formula	system	method	remark	energy of the transition state less that on the clean surface, both relative to the gas [eV]
reaction Ru(Me-amd)2(CO)2* → Ru(Me-amd)(CO)2* + Me-amd* on Ru(0001) precovered with 13.2 Al per nm²	1.59 nm² cell, Me-amd: N,N'-dimethylacetamidinate	RPBE//rev-vdW-DF2	the surface itself rearranges; the search may have missed a lower arrangement of the layer; the clean surface was searched harder than the layer; DFT didn't follow the whole path; it binds differently on the clean surface	1.43